First-principles data

Σ85 (11 7 0)[001] symmetric tilt grain boundary in bcc W / DFT-r2SCAN / smallest W-W interatomic spacing: 2.47 angstrom